DFT results

Within r2SCAN meta-GGA, solute Ni atoms in hexagonal tantalum nitride (space group P-6m2) (chemical potentials bounded by the elemental phases or spontaneous vacancy formation, competing compounds not considered) (remark: this method missed its lab check; may not be converged with the cell's size; this route is in doubt) is found to have an activation energy for N-vacancy-mediated diffusion at equilibrium under Ta-rich conditions, referenced to the most stable site of 6.52 eV and an activation energy for N-vacancy-mediated diffusion at equilibrium under N-rich conditions, referenced to the most stable site of 14.48 eV.